Q: What does PBEsol give for the (010) surface plane of NiFeB in Ima2 (10.0 Å film)?
A: The magnetization M is 0.8 μB per atom.

Q: What does SevenNet-0 (machine-learned potential) give for the (11-20) surface plane of Zn2STe in R3m (4.0 Å film)?
A: The γ_surf is 0.1 J m⁻².

Q: What does r2SCAN give for the (11-20) surface plane of Pb3SSeTe in P3m1 (4.3 Å film)?
A: The VBM depth below vacuum is 5.0 eV.

Q: What does PBE give for the (001) surface plane of fcc iridium in Fm-3m (15.3 Å film) (remark: doubtful: it includes the strain energy of another functional's geometry)?
A: The γ_surf is 2.8 J m⁻².